Calculated properties

At the DD-PBE0 on HSE06 geometries level, a Fe-on-Al substitution in α-Al2O3 (charge 0, spin 5/2, about C3 symmetry, nucleus: Al with 6 O at 1.84 to 1.97 Å, 3.22 Å from the atom with the most spin, mean of 3 alike) shows a quadrupole coupling eQVzz/h of ²⁷Al of 2.10 MHz and a net spin on the atom (in its Voronoi cell) of 0.003 electrons.
According to HSE06, a Cl-on-N substitution in wurtzite AlN (P6_3mc) (charge -1, spin 1/2, about Cs symmetry, nucleus: Al with 3 N at 1.88 to 1.97 Å and 1 Cl at 2.36 Å, 2.94 Å from the atom with the most spin, mean of 2 alike) has a quadrupole coupling eQVzz/h of ²⁷Al of 8.10 MHz, a field-gradient asymmetry η of 0.88, a net spin on the atom (in its Voronoi cell) of 0.141 electrons, a net s spin on the atom (in its PAW sphere) of 0.024 electrons, a net p spin on the atom (in its PAW sphere) of 0.032 electrons and a net d spin on the atom (in its PAW sphere) of 0.007 electrons.